compound  symmetry  case  method  result
wurtzite-stannite CdCu$_{2}$Se$_{4}$Si  -  -  an optimally tuned hybrid (PBE-based)  optimally tuned short-range exact-exchange fraction 26.3 %; Wannier spread Ω of the orbital used for tuning 4.59 Å²
LaSn2  Cmmm  (010) surface  r2SCAN+rVV10  E$_{surf}$ 0.9 J/m²
Fe12Rh  R-3  (13-41) surface  r²SCAN  E$_{surf}$ 2.4 J/m²
tetragonal Pt$_4$Pd$_2$Er$_2$B  P4/mmm  -  r²SCAN  theoretical density 15.38 g cm⁻³; E$_{compound}$ − E$_{competing}$ phases 65 meV atom⁻¹; DOS at the Fermi level 0.38 per eV per atom